| Compound | System | Method | Voronoi atomic spin population ρ [electrons] |
|---|---|---|---|
| diamond (C) | substitutional W dopant, charge -1, spin 1/2, about D2d symmetry, nucleus: C with 4 C at 1.50 to 1.56 Å, 2.58 Å from the atom with the most spin, mean of 4 alike | r²SCAN on HSE06 geometries | 0.025 |